At the r2SCAN level, Mg$_2$In$_3$Sn$_4$ in C2/m shows an average net Bader charge per Mg atom of 1.48 e, an average net Bader charge per In atom of 0.12 e and an average net Bader charge per Sn atom of -0.83 e.

According to r2SCAN+rVV10, CsK2As in Fm-3m has an average net Bader charge per Cs atom of 0.61 e, an average net Bader charge per K atom of 0.71 e and an average net Bader charge per As atom of -2.03 e.

At the r2SCAN+rVV10 level, Rb$_3$UNp$_3$S$_8$ in R$\bar{3}$m shows an average net Bader charge per Rb atom of 0.81 e, an average net Bader charge per U atom of 2.08 e, an average net Bader charge per Np atom of 1.90 e and an average net Bader charge per S atom of -1.28 e.

According to r2SCAN, SrAg$_2$Sn$_2$ in I4/mmm has an average net Bader charge per Sr atom of 1.42 e, an average net Bader charge per Ag atom of -0.39 e and an average net Bader charge per Sn atom of -0.32 e.

At the r2SCAN+rVV10 level, CsHoCdTe3 in Cmcm shows an average net Bader charge per Cs atom of 0.78 e, an average net Bader charge per Ho atom of 1.80 e, an average net Bader charge per Cd atom of 0.48 e and an average net Bader charge per Te atom of -1.02 e.

According to r2SCAN, germanium nitride in I$\bar{4}$3d has an average net Bader charge per Ge atom of 2.18 e and an average net Bader charge per N atom of -1.64 e.

At the r2SCAN+rVV10 level, Ta$_2$PtTe$_6$ in C2/m shows an average net Bader charge per Pt atom of -0.44 e, an average net Bader charge per Ta atom of 1.37 e and an average net Bader charge per Te atom of -0.38 e.

At the r2SCAN+rVV10 level, C36H30Br2MnO2P2 in P1 shows an average net Bader charge per Mn atom of 1.41 e, an average net Bader charge per H atom of 0.07 e, an average net Bader charge per C atom of -0.15 e, an average net Bader charge per P atom of 3.21 e, an average net Bader charge per O atom of -1.54 e and an average net Bader charge per Br atom of -0.71 e.